Computed values

## Sc2Ni2O7 (Fd-3m), Co substituting for Ni, 1 in 8
DFT (PBEsol) results
theoretical energy separation between the highest filled and lowest empty states: 0.000 eV

## trigonal Ga<sub>3</sub>InTeSe<sub>3</sub> (#156), I<sub>Se</sub> center (site 2 of 3), substitution level 1/12
HSE06+D3(BJ) results
theoretical energy separation between the highest filled and lowest empty states: 0.000 eV

## orthorhombic Al<sub>2</sub>In<sub>3</sub>AsSb<sub>4</sub> (#44), Sb<sub>In</sub><sup>×</sup> center (site 3 of 3), 30-atom simulation cell
r2SCAN+D4 results
theoretical energy separation between the highest filled and lowest empty states: 0.140 eV

## trigonal MoSTe (#156)
optB88-vdW results
theoretical energy separation between the highest filled and lowest empty states: 0.000 eV

## orthorhombic CuScCaS<sub>2</sub>Te (#63), Cu<sub>i</sub><sup>×</sup> center, 36-atom simulation cell
DFT-LDA results
theoretical energy separation between the highest filled and lowest empty states: 0.000 eV

## Ca2Al2Se5 (P-3m1), P substituting for Se (6-fold site), 1 in 20
HSE06+D3(BJ) results
theoretical energy separation between the highest filled and lowest empty states: 0.000 eV

## tetragonal Bi<sub>4</sub>Sr<sub>8</sub>OF<sub>2</sub> (#139), Ge<sub>Bi</sub> center (14-fold site), substitution level 1/8
HSE06 hybrid DFT results
theoretical energy separation between the highest filled and lowest empty states: 0.000 eV

## monoclinic GaIn<sub>3</sub>As<sub>3</sub>Sb (#6), Zn<sub>In</sub> center (next to 2 As and 2 Sb), substitution level 1/12
r2SCAN meta-GGA results
theoretical energy separation between the highest filled and lowest empty states: 0.000 eV

## trigonal TlPd<sub>2</sub>Se<sub>3</sub> (#164), Al<sub>Tl</sub> center, doped with 16.7% aluminum
r2SCAN+rVV10 results
theoretical energy separation between the highest filled and lowest empty states: 0.000 eV

## orthorhombic Ag<sub>3</sub>AsS<sub>4</sub> (#31)
HSE06 hybrid DFT results
theoretical energy separation between the highest filled and lowest empty states: 1.652 eV

## tetragonal Si<sub>5</sub>GeSn<sub>4</sub> (#119), V<sub>Si</sub><sup>×</sup> center (site 1 of 3), 30-atom simulation cell
r2SCAN meta-GGA results
theoretical energy separation between the highest filled and lowest empty states: 0.000 eV

## Y2V2O7 (C2/m), N substituting for O (site 3 of 3), 1 in 21
HSE06 hybrid DFT results
theoretical energy separation between the highest filled and lowest empty states: 1.411 eV
net spin magnetisation per cell: 5 μ_B
largest atomic spin magnetic moment: 1.147 μ_B

## tetragonal CdPb<sub>2</sub>S<sub>2</sub>Se (#139), P<sub>S</sub> center, doped with 25% phosphorus
HSE06 hybrid DFT results
theoretical energy separation between the highest filled and lowest empty states: 0.000 eV

## hexagonal ScLuY<sub>2</sub>O<sub>6</sub> (#187), N<sub>O</sub> center (next to 3 Lu), substitution level 1/18
r2SCANh results
theoretical energy separation between the highest filled and lowest empty states: 2.418 eV
net spin magnetisation per cell: 1 μ_B
largest atomic spin magnetic moment: 0.674 μ_B

## tetragonal SnIn<sub>2</sub>ZnAs<sub>4</sub> (#121), Au<sub>Zn</sub> center, substitution level 1/4
r2SCAN meta-GGA results
theoretical energy separation between the highest filled and lowest empty states: 0.000 eV

## rhombohedral TlSrSCl (#160), N<sub>S</sub> center, substitution level 1/7
HSE06 hybrid DFT results
theoretical energy separation between the highest filled and lowest empty states: 1.712 eV
net spin magnetisation per cell: 1 μ_B